{"formula": "an isolated pair of neutral B and Ir atoms", "case": "lowest electronic state found, classical scattering by the repulsive part of the potential, B striking Ir at rest, by laboratory energy", "xc": "scalar-relativistic r2SCAN", "remark": "not checked against measurements", "nuclear stopping cross-section S_n(E) at E = 106 eV [eV Å²]": 26.5, "nuclear stopping cross-section S_n(E) at E = 317 eV [eV Å²]": 47.8, "nuclear stopping cross-section S_n(E) at E = 1056 eV [eV Å²]": 77.6, "nuclear stopping cross-section S_n(E) at E = 3169 eV [eV Å²]": 107}
{"formula": "amorphous In-Zn oxide (In:Zn = 1:1)", "case": "In atom (neighbours O at 2.11, 2.12, 2.17, 2.19 and 2.30 Å; nearest metal In at 3.17 Å; 7.27 Å from the defect) at an O vacancy holding one H (charge 0; as H on metal; the missing O was bonded to 2 In and 2 Zn; nearest metals In at 2.0 Å, Zn at 2.1 Å, In at 2.2 Å, Zn at 2.3 Å and Zn at 3.0 Å)", "xc": "r²SCAN", "remark": "not checked against measurements; a learned potential made the glass; it may ionize in a larger cell; this method's Ga and In couplings were 30 to 70% too small in two measured radicals; the isotropic part lacks core polarization; this form is never the stable one in HSE06", "¹¹⁵In isotropic hyperfine coupling constant [MHz]": 125, "smallest-magnitude principal value of the ¹¹⁵In hyperfine tensor [MHz]": 122, "¹¹⁵In hyperfine interaction along the principal axis of second-strongest coupling [MHz]": 123, "¹¹⁵In hyperfine interaction along the principal axis of strongest coupling [MHz]": 131}
{"formula": "F on O's site in amorphous In-Ga oxide (In:Ga = 1:5)", "case": "at an O site originally bonded to Ga at 1.83 Å, Ga at 1.95 Å, Ga at 1.95 Å", "xc": "HISS", "remark": "a learned potential made the glass; not checked against measurements; one site in one model", "reaction energy for filling the oxygen vacancy with ½F2 (charge state 0 → +1, Fermi level at the CBM, negative if favorable) [eV]": -4.89, "reaction energy for filling the oxygen vacancy with ½F2 (charge state +2 → +1, Fermi level at the CBM, negative if favorable) [eV]": -5.40}
{"formula": "amorphous Ga-Zn oxide (Ga:Zn = 1:1)", "case": "Ga atom (bonded to 4 O and 1 H; to 4 O without the defect; 2.03 Å from the defect) at an O vacancy holding one H (charge +1; as H on metal; the missing O was bonded to 2 Ga and 1 Zn; nearest metals Zn at 1.9 Å, Ga at 2.1 Å, Ga at 2.2 Å, Ga at 3.2 Å and Zn at 3.2 Å)", "xc": "LAK on r2SCAN geometries", "remark": "such values missed their lab check; a learned potential made the glass", "NQCC C_Q for Ga-71 [MHz]": 21.8}
{"formula": "InGaZnO4", "sg": "P2/m", "case": "vacant indium site (Vac_In), Ga and Zn ordered in rows, charge -2, spin 1/2, on the In site with 6 O at a mean 2.19 Å, about Cs symmetry, nucleus: Ga with 5 O at 1.86 to 2.21 Å, 4.62 Å from the atom with the most spin, mean of 2 alike", "xc": "r2SCAN on HSE06 geometries", "remark": "the isotropic part lacks core polarization; in a test radical the isotropic part was over 25% off the all-electron value", "Fermi contact term for ⁶⁹Ga [MHz]": -7.55, "axial hyperfine coupling constant b of ⁶⁹Ga (with A∥ = a + 2b) [MHz]": 0.36}
{"formula": "FeSi2", "sg": "P4/mmm", "case": "randomly placed Fe atoms on Si sites, 6.2 per 100 lattice sites, or 9% of the Si sites, begun with parallel moments, atoms at rest, averaged over directions", "xc": "LDA + Kubo-Greenwood on PBEsol geometries", "remark": "not checked against measurements; the true value may be far higher, owing to localization; the host has few or slow carriers, so it may be off severalfold; functionals differ widely on it", "residual resistivity ρ_↑ of the spin channel parallel to the initial magnetic moments [uOhm cm]": 660, "spin-down residual resistivity (spin antiparallel to the initial moments) [uOhm cm]": 630}
{"formula": "the product complex of the gas-phase protolysis Cu(iPr-amd) + CH3OH → Cu(CH3O) + HiPr-amd", "case": "singlet; HiPr-amd: N,N'-diisopropylacetamidine, iPr-amd: N,N'-diisopropylacetamidinate", "xc": "ωB97X-D3(BJ)", "separation of the hydrogen and nitrogen atoms between which the reaction forms a bond [angstrom]": 1.01, "H-N Mayer bond order (bond formed by the reaction)": 0.98}
{"formula": "amorphous 3:2:1 indium-gallium-zinc oxide", "case": "In atom (neighbours O at 2.09, 2.11, 2.13, 2.17, 2.40 and 2.55 Å; nearest metal Zn at 2.80 Å; 4.37 Å from the defect) at an O vacancy (charge +1; the missing O was bonded to 1 In, 1 Ga and 1 Zn; nearest metals In at 2.2 Å, Ga at 2.5 Å, Zn at 2.6 Å, Zn at 2.7 Å and In at 3.4 Å)", "xc": "HSE06 on r2SCAN geometries", "remark": "not checked against measurements; a learned potential made the glass; it may ionize in a larger cell; this method's Ga and In couplings were 30 to 70% too small in two measured radicals; the isotropic part lacks core polarization; this form is never the stable one in HSE06", "¹¹⁵In isotropic hyperfine coupling constant [MHz]": 292, "smallest-magnitude principal value of the ¹¹⁵In hyperfine tensor [MHz]": 291, "¹¹⁵In hyperfine interaction along the principal axis of second-strongest coupling [MHz]": 291, "¹¹⁵In hyperfine interaction along the principal axis of strongest coupling [MHz]": 293}